Simulation summary

| Formula | Symmetry | System | Functional | Remark | Substitution energy E_sub [eV] |
|---|---|---|---|---|---|
| Mg3Zn4Se7 | R3m | As substituting for Se (site 7 of 7), 1 in 21 | SevenNet-l3i5 (machine-learned potential) | - | 1.99 |
| hexagonal Mn₃Sn | P6₃/mmc, hexagonal | Li substitutional on Sn, 1 in every 6 substituted | SevenNet-0 (machine-learned potential) | - | 0.92 |
| Rb3FeO3 | C2/m | F substituting for O (5-fold site), 1 in 12 | DFT (PBEsol) | - | -0.88 |
| Cu₄ErPd | F4̄3m, cubic | Li substitutional on Pd, 1 in every 4 substituted | PET-OMat-S (machine-learned potential) | - | 1.02 |
| In₃Pd₁₂Sn | P4/mmm, tetragonal | Ga substitutional on In (site 1 of 2), 1 in every 6 substituted | PET-MAD-S 1.6 (machine-learned potential) | - | 0.14 |
| α-B | - | substitutional Se atom (7-fold site), 1 in every 48 substituted | optB88-vdW | doubtful: it includes the strain energy of another functional's geometry | 5.18 |
| Cr3N2 | C2/m | O substituting for N (site 2 of 3), 1 in 18 | DFT (r2SCAN) | - | -0.87 |
| Ba₂LaO₆Ru | P1̄, triclinic | Y substitutional on Ba, 1 in every 6 substituted | DFT (r2SCAN) | not the ground state | -0.68 |
| F₅H₂K₂MnO | P2₁/m, monoclinic | N substitutional on O, 1 in every 4 substituted | DFT (r2SCAN) | not the ground state | 4.37 |
| Ca6Mg5Al | C2/m | Mn substituting for Mg (site 1 of 3), 1 in 10 | PET-OMat-S (machine-learned potential) | - | 1.28 |
| Sr2Ag3Zn | Fmmm | Ba substituting for Sr (next to 8 Ag and 4 Zn), 1 in 12 | BEEF-vdW | doubtful: it includes the strain energy of another functional's geometry | 0.00 |
| AlN | F-43m | Pd substituting for Al, 1 in 27 | DFT (PBEsol) | - | 6.87 |
| L12 TaIr3 | Pm-3m | Sc substituting for Ta, 1 in 8 | DFT (PBEsol) | doubtful | -0.18 |
| Ga₂MnNiRh₄ | P4/mmm, tetragonal | Fe substitutional on Ni, 1 in every 4 substituted | r2SCAN+rVV10 | - | -0.76 |
| Ca₃O₈V₂ | C2/m, monoclinic | Te substitutional on Ca (site 2 of 2), 1 in every 12 substituted | DFT (PBEsol) | - | 7.29 |
| O₄Pb₃ | Pbam, orthorhombic | B substitutional on O (4-fold site), 1 in every 16 substituted | r2SCAN+rVV10 | doubtful: it relaxed to a cell whose proportions differ from the given one's by over 8% | 6.21 |
| Br₄Cl₂Rb₂Te | I4/m, tetragonal | S substitutional on Te, 1 in every 4 substituted | DFT (r2SCAN) | - | 2.42 |
| stannite Cu2CdGeSe4 | I-42m | Pd substituting for Ge, 1 in 5 | r2SCAN+D3(BJ)-ATM | - | 1.26 |
| h-BLiMnO₃ | - | Pb substitutional on Li, 1 in every 6 substituted | vdW-DF-cx | not the ground state; doubtful: it includes the strain energy of another functional's geometry | 4.70 |
| N₅Ta₃V₂ | P6̄m2, hexagonal | O substitutional on N (site 1 of 3), 1 in every 20 substituted | WC | doubtful: it includes the strain energy of another functional's geometry | -0.65 |
| AuSe₄Y₅ | I4/m, tetragonal | La substitutional on Y (next to 2 Au and 4 Se), 1 in every 20 substituted | DFT (r2SCAN) | - | -0.06 |
| L12 Rh₃V | - | Sb substitutional on Rh, 1 in every 24 substituted | hybrid DFT (HSE06) | - | -0.06 |
| Sr4N2HBr | R-3m | O substituting for N, 1 in 8 | SevenNet-0 (machine-learned potential) | - | -4.09 |
| CdGePAs | Cc | Si substituting for P, 1 in 8 | r2SCAN+D3(BJ)-ATM | - | 1.53 |
| Ti2B3 | C2/c | C substituting for B (site 3 of 3), 1 in 30 | hybrid DFT (HSE06) | doubtful: it includes the strain energy of another functional's geometry | 0.55 |
| AlAs₆Ga₂In₃ | Pm, monoclinic | Pb substitutional on Al, 1 in every 4 substituted | SevenNet-l3i5+D3(BJ) (machine-learned potential) | - | 1.30 |
| Lu₂O₅Si | P2₁/c, monoclinic | Ga substitutional on Si, 1 in every 4 substituted | r2SCAN+rVV10 | - | 5.65 |
| K₂O₅S₂ | P2₁/m, monoclinic | H substitutional on O (site 1 of 3), 1 in every 20 substituted | DFT (r2SCAN) | - | 3.60 |
| BaH₄Mg | Cmcm, orthorhombic | Bi substitutional on Mg, 1 in every 8 substituted | hybrid DFT (HSE06) | doubtful: it includes the strain energy of another functional's geometry | 3.85 |
| Ag₂Au₂Sr | I4/mmm, tetragonal | Pb substitutional on Ag, 1 in every 10 substituted | hybrid DFT (HSE06) | doubtful | -0.04 |
| SrLaAuGe | F-43m | Si substituting for Ge, 1 in 8 | DFT (r2SCAN) | - | 0.53 |
| In5N2As3 | Cm | S substituting for N, 1 in 6 | hybrid DFT (HSE06) | - | -1.88 |